Simulation summary

monoclinic hafnium oxide, N_{O}–Sn_{Hf} pair, charge -1, on the O site with 4 Hf at 2.14 to 2.25 Å, atom: Hf with 6 O at 2.06 to 2.26 Å and 1 N at 2.19 Å, 2.2 Å from the defect
functional: HSE06 ΔSCF on r2SCAN geometries
remark: such values missed their lab check, which had only other elements; the frozen core may make Hf's shifts 10 to 20% too large
core-level Hf 4f binding-energy shift (relative to the perfect crystal): -0.66 eV

amorphous HfO₂ layer between (001)-oriented TiN electrodes with an additional 5.2 oxygen atoms per square nanometre, Hf atom (bonded to 7 O at 2.03 to 2.82 Å; 3.0 Å from the defect's centre; 2.8 Å into the amorphous HfO2 from the electrode's outer plane) at F on N's site (in the electrode's outer plane) in a stack
functional: r2SCAN ΔSCF
remark: atoms' shifts narrowly missed their lab check; one small model of the interface; the stack has a lower, rebuilt form; includes a wider rearrangement of the stack; atoms move off their sites; a final state screened by an electron from the metal, up to 1 eV under the poorly screened one; the shift's zero is unsure by a few tenths of an eV; the frozen core made Hf's shifts 21% too large in test molecules
core-level Hf 4f binding-energy shift (relative to the mean line 3 to 5.5 Å from the metal in the amorphous HfO2 without the defect): 0.30 eV